Task: estimate the DFT-PBEsol result for La3ScO6 (#156).
Answer: effective mass of electrons 1.42 m₀